First-principles data

crystal  symmetry  theory  theoretical smallest direct band-gap energy Eg,dir [eV]  calculated density [g/cc]  decomposition energy ΔEd (compound minus competing phases) [meV atom⁻¹]
NaLiSiF₆  P312, no. 149  HSE  10.22  2.76  -5